With RPBE//r²SCAN+rVV10, we obtain for the reaction SiH3(NiPr2) → SiH3* + NiPr2* (SiH3(NiPr2) = (diisopropylamino)silane) on bare (110) face of molybdenum (1.12 nm² surface unit cell) (remark: r2SCAN+rVV10 missed its lab check on barriers) an activation energy from the adsorbed state of 1.32 eV and an energy of the transition state with respect to the separated reactants of -0.46 eV.
With DFT-r2SCAN, we obtain for cubic Al (Fm3̄m) (under uniaxial tension along [111], all other stress components relaxed) (remark: past the first instability in r2SCAN) a dilatation at 17.5% applied strain in tension of 11.1 %, a dilatation at 20% applied strain in tension of 13.0 %, a dilatation at 22.5% applied strain in tension of 14.9 %, a dilatation at 25% applied strain in tension of 16.9 %, a dilatation at 27.5% applied strain in tension of 18.9 % and a dilatation at 30% applied strain in tension of 21.0 %.
With HSE06 on r²SCAN geometries, we obtain for an In atom (neighbours O at 2.04, 2.05 and 2.09 Å; nearest metal Ga at 3.31 Å; 1.66 Å from the defect) with the most spin in its sphere at an O vacancy (charge +1; the missing O was bonded to 3 In; nearest metals In at 1.7 Å, In at 2.2 Å, In at 2.3 Å, In at 3.2 Å and In at 3.6 Å) in In-Ga-Zn oxide (amorphous, 10:1:1 metal atomic ratio) (remark: not checked against measurements; a learned potential made the glass; this method's Ga and In couplings were 30 to 70% too small in two measured radicals; the isotropic part lacks core polarization; this form is never the stable one in HSE06) an A_iso(¹¹⁵In) of 3597 MHz, a principal hyperfine parameter Aii of ¹¹⁵In (smallest in magnitude) of 3489 MHz, a principal hyperfine parameter Aii of ¹¹⁵In (second largest in magnitude) of 3492 MHz and a principal hyperfine parameter Aii of ¹¹⁵In (largest in magnitude) of 3809 MHz.
With RPBE//rev-vdW-DF2, we obtain for the H₂–ScSi(010) adsorption system (scandium/silicon surface termination, Miller indices in the c < a < b setting) (remark: the same calculation in rev-vdW-DF2 missed its lab check) an adsorption energy, with more negative values meaning stronger binding of -0.05 eV.